DFT results

r²SCAN+rVV10 gives atomic O adsorbed on α-quartz SiO2(10-10) with 7.6 vicinal silanols per nm² (coverage 0.76 per nm², reacted: O2H (with OH from the surface, on Si)) (remark: this method missed its lab check; other products may be lower) an adsorption energy of the reacted state relative to the gas-phase molecule (negative if exothermic) of -1.58 eV.
ωB97M-V//r²SCAN+rVV10 predicts that AlEt3 adsorbed on Si(100)-(2×1), with one Cl on each dimer atom (coverage 0.85 per nm², reacted: split into AlC4H10Cl (with Cl from the surface, unbound) and C2H5 (on Si), 1 Al-C bond opened) (remark: not checked against measurements; counts from the monomer, though the vapour can be largely dimers; other products may be lower) has an adsorption energy of the reacted state relative to the gas-phase molecule (negative if exothermic) of -1.81 eV.
r²SCAN+rVV10 predicts that AlMe3 adsorbed on bare rutile GeO2(110) (coverage 0.93 per nm², reacted: split into AlCH3 (on O) and 2 × CH3 (on Ge), 2 Al-C bonds opened) (remark: not checked against measurements; depends on the slab's thickness; counts from the monomer, though the vapour can be largely dimers; other products may be lower) has an adsorption energy of the reacted state relative to the gas-phase molecule (negative if exothermic) of -3.90 eV.
rev-vdW-DF2//r²SCAN+rVV10 gives HI adsorbed on hydroxylated monoclinic HfO2(-111), with 2.3 terminal OH and 2.3 bridging OH per nm² (coverage 0.76 per nm², reacted: split into I (on Hf) and H (on O), 1 I-H bond opened) (remark: not checked against measurements; other products may be lower) an adsorption energy of the reacted state relative to the gas-phase molecule (negative if exothermic) of -1.43 eV.
RPBE-D3//r²SCAN+rVV10 gives NH/fluorinated α-Al2O3(0001) (15.3 bridging F nm⁻²) (coverage 0.73 per nm², reacted: NHF (with F from the surface, on Al)) (remark: not checked against measurements; other products may be lower) an adsorption energy of the reacted state relative to the gas-phase molecule (negative if exothermic) of -0.49 eV.
vdW-DF2 predicts that Si(nPr)Cl3 adsorbed on Mo(110), with half a layer of O in threefold hollows (2×1) (coverage 0.89 per nm², reacted: split into SiC3H7Cl2 (on O) and Cl (on Mo), 1 Si-Cl bond opened) (remark: not checked against measurements; other products may be lower) has an adsorption energy of the reacted state relative to the gas-phase molecule (negative if exothermic) of -1.63 eV.
rev-vdW-DF2//r²SCAN+rVV10 gives HfCl4 on the clean bixbyite In2O3(111) surface (coverage 0.56 per nm², reacted: split into HfCl3 (on In and O) and Cl (on In), 1 Hf-Cl bond opened) (remark: not checked against measurements; other products may be lower) an adsorption energy of the reacted state relative to the gas-phase molecule (negative if exothermic) of -2.93 eV.
ωB97M-V//r²SCAN+rVV10 predicts that AlMe3 adsorbed on bare β-Si3N4(0001) (coverage 0.67 per nm², reacted: split into Al (on N) and 3 × CH3 (on Si), 3 Al-C bonds opened) (remark: not checked against measurements; counts from the monomer, though the vapour can be largely dimers; the surface is metastable, as it has a lower form; other products may be lower) has an adsorption energy of the reacted state relative to the gas-phase molecule (negative if exothermic) of -8.38 eV.
rev-vdW-DF2 predicts that SiMe3(NMe2) adsorbed on Ir(111), with a quarter layer of O in fcc hollows (2×2) (coverage 0.98 per nm², reacted: split into SiC4H12N (on Ir and O) and CH3 (on O), 1 Si-C bond opened) (remark: not checked against measurements; other products may be lower) has an adsorption energy of the reacted state relative to the gas-phase molecule (negative if exothermic) of -1.83 eV.
vdW-DF2 gives WCl6 on unpassivated RuAl(110) (coverage 1.00 per nm², reacted: split into WCl4 (on Al and Ru) and 2 × Cl (on Al and Ru), 2 W-Cl bonds opened) (remark: the same calculation in r2SCAN+rVV10 missed its lab check; other products may be lower) an adsorption energy of the reacted state relative to the gas-phase molecule (negative if exothermic) of -4.16 eV.
rev-vdW-DF2 predicts that adsorbed H2S on bare Ti(0001) (coverage 0.84 per nm², reacted: split into S (on Ti) and 2 × H (on Ti), 2 S-H bonds opened) (remark: the same calculation in r2SCAN+rVV10 missed its lab check; the program warned about an electronic state; other products may be lower) has an adsorption energy of the reacted state relative to the gas-phase molecule (negative if exothermic) of -5.79 eV.
rev-vdW-DF2 gives adsorbed MoO2Cl2 on bare Cu(111) (coverage 1.14 per nm², reacted: split into MoO2Cl (on Cu) and Cl (on Cu), 1 Mo-Cl bond opened) (remark: the same calculation in r2SCAN+rVV10 missed its lab check; other products may be lower) an adsorption energy of the reacted state relative to the gas-phase molecule (negative if exothermic) of -1.34 eV.
r²SCAN+rVV10 predicts that SiH2Cl2 on θ-TaN(0001), clean Ta-terminated slab (coverage 1.12 per nm², reacted: split into SiH2 (on Ta) and 2 × Cl (on Ta), 2 Si-Cl bonds opened) (remark: this method missed its lab check; the surface is metastable, as it has a lower form; other products may be lower) has an adsorption energy of the reacted state relative to the gas-phase molecule (negative if exothermic) of -6.48 eV.
r²SCAN+rVV10 gives SiMe3Cl adsorbed on bare monoclinic ZrO2(-111) (coverage 0.75 per nm², reacted: split into SiC3H9 (on O) and Cl (on Zr), 1 Si-Cl bond opened) (remark: not checked against measurements; other products may be lower) an adsorption energy of the reacted state relative to the gas-phase molecule (negative if exothermic) of -2.46 eV.
r²SCAN+rVV10 predicts that GaEt3 adsorbed on hydroxylated wurtzite ZnO(0001), with 5.6 bridging OH per nm² (coverage 0.92 per nm², reacted: split into GaC4H10 (on O) and C2H5 (on Zn), 1 Ga-C bond opened) (remark: not checked against measurements; the slab has an unscreened polarization field; other products may be lower) has an adsorption energy of the reacted state relative to the gas-phase molecule (negative if exothermic) of -2.32 eV.
vdW-DF2 gives octafluorocyclobutane adsorbed on bare NiSi(010), in the setting Pnma, whose b is the shortest axis (coverage 0.89 per nm², reacted: split into C4F6 (unbound) and 2 × F (on Si), 2 C-F bonds opened) (remark: not checked against measurements; the thin slab distorts; the surface is metastable, as it has a lower form; other products may be lower) an adsorption energy of the reacted state relative to the gas-phase molecule (negative if exothermic) of -4.09 eV.
r²SCAN+rVV10 gives SnCl4 adsorbed on TiN(111) terminated by a NH monolayer that continues the N sublattice (coverage 1.08 per nm², reacted: split into SnCl3 (unbound) and Cl (on Ti), 1 Sn-Cl bond opened) (remark: not checked against measurements; an idealized termination; other products may be lower) an adsorption energy of the reacted state relative to the gas-phase molecule (negative if exothermic) of -2.28 eV.
vdW-DF2 predicts that PCl3 on unpassivated NiAl(110) (coverage 1.08 per nm², reacted: split into P (on Al and Ni) and 3 × Cl (on Al and Ni), 3 P-Cl bonds opened) (remark: the same calculation in r2SCAN+rVV10 missed its lab check; other products may be lower) has an adsorption energy of the reacted state relative to the gas-phase molecule (negative if exothermic) of -3.02 eV.
HSE06-D3//r²SCAN+rVV10 predicts that SiH2Cl2 adsorbed on fluorinated β-Ga2O3(010) with 2.9 terminal and 8.7 bridging F per nm² (coverage 0.73 per nm², reacted: split into SiH2FCl (with F from the surface, unbound) and Cl (on Ga), 1 Si-Cl bond opened) (remark: not checked against measurements; the surface is metastable, as it has a lower form; other products may be lower) has an adsorption energy of the reacted state relative to the gas-phase molecule (negative if exothermic) of -1.14 eV.
RPBE-D3//r²SCAN+rVV10 gives 1,3-dimethylimidazol-2-ylidene adsorbed on Si0.5Ge0.5(100)-(2×1), with one H on each dimer atom (coverage 0.82 per nm², reacted: C5H9N2 (with H from the surface, unbound)) (remark: not checked against measurements; one random arrangement of the alloy; other products may be lower) an adsorption energy of the reacted state relative to the gas-phase molecule (negative if exothermic) of -1.15 eV.
HSE06-D3//r²SCAN+rVV10 predicts that InMe3 adsorbed on bare Ge(100), with buckled dimers (p(2×2)) (coverage 0.78 per nm², reacted: split into InC2H6 (on Ge) and CH3 (on Ge), 1 In-C bond opened) (remark: the same calculation in r2SCAN+rVV10 missed its lab check) has an adsorption energy of the reacted state relative to the gas-phase molecule (negative if exothermic) of -2.59 eV.
RPBE gives Si2H6 adsorbed on bare Ni(111) (coverage 1.20 per nm², reacted: split into Si2H5 (on Ni) and H (on Ni), 1 Si-H bond opened) (remark: the same calculation in r2SCAN+rVV10 missed its lab check; other products may be lower) an adsorption energy of the reacted state relative to the gas-phase molecule (negative if exothermic) of -2.46 eV.
ωB97M-V//r²SCAN+rVV10 gives Cl2 on the hydroxylated (0001) surface of hexagonal La2O3 carrying 10.0 OH groups per nm² (coverage 0.83 per nm², reacted: split into 2 × Cl (on La), 1 Cl-Cl bond opened) (remark: not checked against measurements; one of several forms of this termination; the surface is metastable, as it has a lower form; other products may be lower) an adsorption energy of the reacted state relative to the gas-phase molecule (negative if exothermic) of -1.95 eV.
vdW-DF2 gives Co(CO)3(NO) on an initially clean (111) surface of CoSi2, topmost layers Si-Co-Si (coverage 0.91 per nm², reacted: split into CoC2NO3 (on Co and Si) and CO (on Co), 1 Co-C bond opened) (remark: not checked against measurements; other products may be lower) an adsorption energy of the reacted state relative to the gas-phase molecule (negative if exothermic) of -1.07 eV.
r²SCAN+rVV10 gives adsorbed Si2H6 on bare Ta(110) (coverage 0.81 per nm², reacted: split into Si2H2 (on Ta) and 4 × H (on Ta), 4 Si-H bonds opened) (remark: this method missed its lab check) an adsorption energy of the reacted state relative to the gas-phase molecule (negative if exothermic) of -7.57 eV.